DFT results

Within r2SCAN + spin-orbit coupling, holes in WAlB in Cmcm (remark: The undoped crystal's own electrons and holes change the coefficient by 10 μV/K or more up to 10²¹ per cm³ at 300 K, up to 10²¹ at 600 K and up to 10²¹ at 900 K, and the second set's often at heavier doping and lower temperature too. Those values, of which some even have their sign reversed, hang on the overlap, and on giving electrons and holes the same relaxation time. r2SCAN can close a real gap. HSE06 gives these bands no gap) is found to have a thermopower S with 1e+18 carriers/cm³ at 300 K of -15 uV/K, a thermopower S with 1e+19 carriers/cm³ at 300 K of -15 uV/K, a thermopower S with 1e+20 carriers/cm³ at 300 K of -15 uV/K and a thermopower S with 1e+21 carriers/cm³ at 300 K of -7 uV/K.